First-principles data

optB88-vdW gives substitutional bismuth on the antimony site (BiSb) in rhombohedral K3Ag3Sb2 (R-3m, No. 166) (1 in 8) a computed largest spacing between adjacent energy levels near the Fermi level of 1.270 eV and a computed E_LUMO − E_HOMO of 1.270 eV.

HISS gives monoclinic Pb5S2SeTe2 (C2/m, No. 12) a computed energy gap of 1.0 eV.

rMS-RPBEl gives trigonal Fr2NbF6 (P-3m1, No. 164) a density of states within about 0.4 eV of the Fermi energy of 0.924 states/eV per atom.

r²SCAN gives a (010)-oriented surface of monoclinic cobalt phosphosulfide (CoPS) (P2_1/c, No. 14) (5.3 Å film) an E_vac − E_CBM of 4.8 eV.

GGA-PBEsol gives SrRuGe3 (I4mm) a volume of 20 Å³/atom.

GGA-PBEsol gives substitutional tellurium on the phosphorus site (TeP) in tetragonal Nb4CoP (P4/mcc, No. 124) (1 in 4) a density of states within about 0.4 eV of the Fermi energy of 0.858 states/eV per atom.

HSEsol predicts that substitutional titanium on the tungsten site (TiW) (next to 8 W) in tetragonal TaW3 (P4/mmm, No. 123) (1 in 24) has a density of states within about 0.4 eV of the Fermi energy of 0.376 states/eV per atom.

MACE-MPA-0 (machine-learned potential) predicts that hexagonal YNi2In (P6_3/mmc, No. 194) has a volume of 18 Å³/atom.

r²SCAN predicts that the (100) monoclinic Mg4In3Ga2 surface (C2/m, No. 12) (9.2 Å film) has a work function of 4.0 eV.

MS0 predicts that Cl substituting for Te (6-fold site) in Nb3Te4 (P63/m) (1 in 16) (remark: doubtful: it includes the strain energy of another functional's geometry) has a substitution energy of 0.1 eV.

MACE-MPA-0 (machine-learned potential) predicts that a neutral tin-on-lead antisite (SnPb) (site 1 of 4) in monoclinic Pb4Cd3SnSe8 (Pm, No. 6) (32-atom cell, from the pure elements) has an energy of formation of 0.3 eV.

r²SCAN+D3(BJ)-ATM gives substitutional boron on the gallium site (BGa) (site 4 of 4) in monoclinic Ga4Al3N7 (Cm, No. 8) (1 in 8) a substitution energy of 0.4 eV.